Calculated properties

LAK on r2SCAN geometries gives an In atom (bonded to 6 O; 3.40 Å from the defect) at an O vacancy (charge 0; the missing O was bonded to 2 In and 1 Ga; nearest metals Ga at 1.5 Å, In at 1.9 Å, In at 2.4 Å, In at 3.2 Å and Ga at 3.3 Å) in amorphous indium-gallium oxide (2:1 In:Ga) (remark: such values missed their lab check, which had only other elements; a learned potential made the glass; the sign means little, as η is near 1) a quadrupole coupling C_Q of ¹¹⁵In of -153 MHz. DFT-LDA predicts that HfO2:(Sc,V) in the polar Pca2₁ phase, on 3.12% and 3.12% of cation sites respectively (stress-free, one quasi-random Hf30ScVO64 cell, single domain, axis 1 the long one and 3 along the polarization as counted from fluorite) (remark: not checked against measurements) has an elastic constant C11 of 333 GPa, an elastic constant C22 of 376 GPa, an elastic constant C33 of 368 GPa, an elastic constant C23 of 108 GPa, an elastic constant C13 of 83 GPa and an elastic constant C12 of 113 GPa.